Computed values

Ta2CuAl (space group I4/mmm, No. 139) by PET-OMAD-S (machine-learned potential) => lowest optical-branch frequency at the BZ center (negative for an imaginary mode) 129.8 cm-1
InGaTe2 (space group I4/mcm) by r2SCAN => E_f -0.36 eV atom⁻¹
CoPdAgIn (space group Pmmm, No. 47), +3% shear strain between [001] and [010] by r2SCAN => DOS near EF (about ±0.2 eV) 0.381 states/eV per atom, average vF 6.030 10⁵ m/s, spin polarization around the Fermi energy -6.91 %, largest local magnetic moment (spin contribution) 1.925 Bohr magnetons, elastic strain energy 2.048 meV per atom, shearing stress (τ) 1.441 GPa
BaCo2O6 (space group P-31m, No. 162) by PBEsol+SOC => magnetization M 0.44 μB per atom
TiMoHfC3 (space group P3m1, No. 156) by HSE06 => E_f -0.13 eV atom⁻¹
TaTiN2 (space group Cmc21, No. 36) by BEEF-vdW => atomic volume 10.4 Å³/atom
MgLaPt2Zn2 (space group P-3m1, No. 164) by PBEsol => DOS near EF (about ±0.2 eV) 0.369 states/eV per atom, modulus of rigidity (Hill average) 36.59 GPa, polycrystalline Young's modulus (Hill) 98.32 GPa, elastic tensor component C11 179.1 GPa, elastic tensor component C12 112.3 GPa, elastic tensor component C13 62.07 GPa
LaSrMgIn (space group F-43m, No. 216) by r2SCAN => density ρ 4.654 g/cm^3, mean nearest-neighbour distance 3.486 Å, lattice parameter a 8.051 Å, average nearest-neighbor distance at the 8-coordinate La site 3.486 Å